First-principles data

PBEsol gives gamma-yttrium disilicate (biaxially strained by -2.25% in the (001) plane, cell otherwise fixed) a computed smallest direct gap of 5.226 eV.
PBE predicts that α-CsPbI3 (Pm-3m) has a computed band gap of 1.4 eV.
PBE+D3 gives a sheet of SnMgO2 (tin magnesium oxide) (+3% uniaxial strain along the shortest lattice vector, other dimensions fixed) (remark: doubtful) an electron affinity of 1.0 eV.
PBEsol predicts that Ni3CuAl4 intermetallic (No. 166) ((0001) in-plane biaxial strain of +2%) has a lattice constant a of 4.158 Å, a lattice constant c of 19.81 Å, a density of 5.837 g/cm³, a mean distance to the nearest neighbour of 2.454 Å, a shortest distance from Cu to its first shell of neighbours of 2.516 Å and a longest distance from Cu to its first shell of neighbours of 2.551 Å.
PET-OMAD-S (machine-learned potential) gives PbZnSeTe (No. 160) a bulk modulus of 54 GPa.
MACE-MPA-0 (machine-learned potential) predicts that CdIn2GeO6 (P-6m2) (at 2.5 GPa) has a volume of 13 Å³ per atom.
PBEsol gives HfWN2 (P-6m2) (+1.2% uniaxial strain along [0001]) a density of states within about 0.2 eV of the Fermi level of 0.152 states/eV per atom, a mean Fermi velocity of 2.806 10⁵ m/s, an energy relative to the unstrained cell of 2.494 meV/atom and a uniaxial stress, positive in tension of 6.661 GPa.
When GaP (sphalerite, F-43m) is measured, the formation enthalpy is -24.4 kcal/mol (298 K, dissociation pressure). PBE+D3 gives 2H-gallium phosphide (remark: doubtful: it includes the strain energy of another functional's geometry) a formation energy of -0.4 eV per atom.
PBE predicts that Mg3GaAlO6 (R3m) (+1.5% uniaxial strain along [0001], other dimensions held) has an energy relative to the unstrained cell of 1.896 meV/atom and a uniaxial stress, positive in tension of 3.590 GPa.
vdW-DF2 gives SnIn intermetallic (No. 74) (remark: doubtful: it relaxed to a cell whose proportions differ from the given one's by over 8%) a formation energy of 0.1 eV per atom.
PBEsol predicts that SnSi5Ge6 (No. 5) (+3% strain along [010], no Poisson relaxation) has a hole mass (harmonic mean over directions) of 0.094 m_e and a uniaxial stress, positive in tension of 3.679 GPa.
PBEsol predicts that δ′-niobium nitride has a density of states within about 0.2 eV of the Fermi level of 0.306 states/eV per atom.